PBEsol ΔSCF on r²SCAN+rVV10 geometries predicts that a Si atom (bonded to H and 3 C) of intact adsorbed SiHMe3 on hydroxylated m-ZrO2(-111) slab with 4.5 bridge-bonded OH per nm² of surface (coverage 0.75 per nm²) (remark: not checked against measurements) has a core-level Si 2p3/2 binding-energy shift (relative to Si bonded to H and 3 C in gaseous SiHMe3) of -0.58 eV. r²SCAN ΔSCF on r²SCAN+rVV10 geometries predicts that a Si atom (in a molecule with no bond to the surface; bonded to H and 3 N) of intact adsorbed SiH(NMe2)3 on TMS-functionalized α-cristobalite SiO2(101) with 2.4 O-TMS and 2.4 OH per nm² (coverage 0.61 per nm²) (remark: not checked against measurements; one of several forms of this termination) has a Si 2p3/2 binding energy shift referenced to Si bonded to H and 3 N in gaseous SiH(NMe2)3 of -0.31 eV, an initial-state part of the Si 2p3/2 shift (relative to Si bonded to H and 3 N in gaseous SiH(NMe2)3) of 0.43 eV and a final-state (screening) part of the Si 2p3/2 shift (relative to Si bonded to H and 3 N in gaseous SiH(NMe2)3) of -0.74 eV. RPBE ΔSCF on r²SCAN+rVV10 geometries predicts that a Si atom (in H8NSi3; bonded to 3 H and N, and to Cu of the surface) of reacted trisilylamine (split into H8NSi3 (on Cu) and H (on Cu)) on adsorbate-free Cu(100) (coverage 0.99 per nm²) (remark: not checked against measurements; other products may be lower) has a ΔBE(Si 2p3/2) vs. Si bonded to 3 H and N in SiH3(NSi2H6)(g) (adsorbate-free surface work function added) of -1.67 eV. r²SCAN ΔSCF on r²SCAN+rVV10 geometries gives a Si atom (in Cl3Si; bonded to 3 Cl, and to Ti of the surface; one of 2 alike) of the adsorbed product of the step Si2Cl6 → SiCl3* + SiCl3* (SiCl3 = trichlorosilyl) on bare TiN (100) substrate (coverage 0.86 per nm²) (remark: not checked against measurements; the product may have lower forms) an E_B(Si 2p3/2) + Φ(adsorbate-free surface) − E_B(Si 2p3/2, Si bonded to 3 Cl and Si in Si2Cl6 gas) of -4.51 eV, an initial-state contribution to the Si 2p3/2 core-level shift relative to Si bonded to 3 Cl and Si in gas-phase Si2Cl6 (work function of the adsorbate-free surface added) of -2.39 eV and a final-state contribution ΔE_final to the Si 2p3/2 BE shift from Si bonded to 3 Cl and Si in gaseous Si2Cl6 (vacuum-referenced by adding the adsorbate-free surface's work function) of -2.12 eV. r²SCAN ΔSCF on r²SCAN+rVV10 geometries predicts that a Si atom (bonded to 2 H and 2 N, and to O of the surface) of intact adsorbed SiH2(NMe2)2 on bare α-Al2O3(0001) (coverage 0.73 per nm²) (remark: not checked against measurements; partly dissociated, with a bond stretched by over 18%; a bond of the surface opens) has a core-level Si 2p3/2 binding-energy shift (relative to Si bonded to 2 H and 2 N in gaseous SiH2(NMe2)2) of 0.23 eV, an initial-state part of the Si 2p3/2 shift (relative to Si bonded to 2 H and 2 N in gaseous SiH2(NMe2)2) of 1.29 eV and a final-state (screening) part of the Si 2p3/2 shift (relative to Si bonded to 2 H and 2 N in gaseous SiH2(NMe2)2) of -1.06 eV. r²SCAN ΔSCF on r²SCAN+rVV10 geometries predicts that a Si atom (in SiH; bonded to H, and to N and 2 Ta of the surface) of reacted SiH3 (split into SiH (on N and Ta) and 2 × H (on Ta)) on bare cubic TaN(100), distorted (coverage 0.65 per nm²) (remark: not checked against measurements; the thin slab distorts; the surface is metastable, as it has a lower form; the slab is probably too thin, so it may be 0.4 eV off; other products may be lower) has a work-function-corrected Si 2p3/2 binding energy shift vs. Si with 4 bonded H neighbours in SiH4 vapour (Φ of the adsorbate-free surface added) of -4.17 eV, an initial-state Si 2p3/2 binding energy shift (vs. Si bound to 4 H in gaseous SiH4, work function of the adsorbate-free surface added) of -0.60 eV and a final-state (FS) term of the Si 2p3/2 CLS (ref. Si bound to 4 H in SiH4 gas, adsorbate-free surface WF added) of -3.57 eV. HSE06 ΔSCF on r²SCAN+rVV10 geometries predicts that a Si atom (bonded to 3 H and Si) of intact adsorbed Si2H6 on clean monoclinic HfO2(001) slab (coverage 0.95 per nm²) (remark: not checked against measurements; the surface is metastable, as it has a lower form; at best metastable, as a reacted form is lower; a bond of the surface opens) has a Si 2p3/2 binding energy shift relative to Si bonded to 3 H and Si in gas-phase Si2H6 of -0.39 eV. PBEsol ΔSCF on r²SCAN+rVV10 geometries gives a Si atom (in SiH3; bonded to 3 H, and to N of the surface) of reacted SiH4 (split into SiH3 (on N) and H (on Si)) on beta-Si3N4 (10-10) (clean surface) (coverage 0.76 per nm²) (remark: not checked against measurements; other products may be lower) a Si 2p3/2 binding energy shift relative to Si bonded to 4 H in gas-phase SiH4 of -0.66 eV. HSE06 ΔSCF on r²SCAN+rVV10 geometries gives a Si atom (in ClH2Si; bonded to 2 H and Cl, and to O of the surface) of reacted SiH2Cl2 (split into ClH2Si (on La and O) and Cl (on La)) on clean hexagonal La2O3(0001) (coverage 0.83 per nm²) (remark: not checked against measurements; other products may be lower; a little less sure, as it converged slowly) a Si 2p3/2 core-level shift relative to Si bonded to 2 H and 2 Cl in gas-phase SiH2Cl2 of -2.32 eV. PBEsol ΔSCF on r²SCAN+rVV10 geometries gives a Si atom (in Cl3Si; bonded to 3 Cl, and to Zn of the surface) of the adsorbed product of the step SiCl3* → SiCl2* + Cl* (earlier: Si2Cl6 dissociates at its bond to SiCl3; SiCl3 = trichlorosilyl) on bare wurtzite ZnO(10-10) surface (coverage 0.75 per nm²) (remark: not checked against measurements; the product may have lower forms) a Si 2p3/2 binding energy shift relative to Si bonded to 3 Cl and Si in gas-phase Si2Cl6 of -2.04 eV.